{"formula": "Si2CGe", "sg": "P-4m2", "case": "under biaxial strain of -1% in the (001) plane", "xc": "DFT (PBE)", "strain component in the direction normal to (001) [%]": 0.650}
{"formula": "Bi3SbTe6", "sg": "Pm", "case": "-2.4% uniaxial strain parallel to [100]", "xc": "r²SCAN+D3(BJ)", "cell parameter a [Å]": 7.384, "length of lattice vector b [Å]": 4.392, "unit-cell edge length c [Å]": 10.79, "density ρ [g cm⁻³]": 7.353, "average nearest-neighbour interatomic distance [Å]": 3.048, "shortest bond length from Sb to its first coordination sphere [Å]": 2.941}
{"formula": "demicheleite-(Br) (BiSBr)", "sg": "Pnma", "case": "+3.6% uniaxial strain along [010], other dimensions held", "xc": "r²SCAN+D3(BJ)", "remark": "doubtful", "mh* (harmonic average over directions) [m₀]": 1.232}
{"formula": "Li4Nb3Mn3Te2O16", "sg": "Cm", "case": "+2.4% uniaxial strain along [010], other dimensions held", "xc": "r2SCAN meta-GGA", "remark": "not the ground state", "net spin moment [μB/atom]": 0.50}
{"formula": "VRb2PAs", "sg": "Immm", "xc": "DFT (PBE)", "net spin moment [μB/atom]": 0.40}
{"formula": "Cr4C3N", "sg": "Pm-3m", "xc": "PET-OMat-S (machine-learned potential)", "remark": "not the ground state", "volume [Å3/atom]": 8.5}
{"formula": "VSnS3Se", "sg": "P3m1", "xc": "DFT (PBEsol)", "near-Fermi-level density of states (DOS, window half-width ≈ 0.2 eV) [states/eV per atom]": 0.439, "near-EF spin polarization [%]": 70.33, "maximum site-projected spin moment [Bohr magnetons]": 1.142}
{"formula": "TiLa2Ca", "sg": "P-3m1", "xc": "DFT (PBE)", "volume [Å3/atom]": 32.5}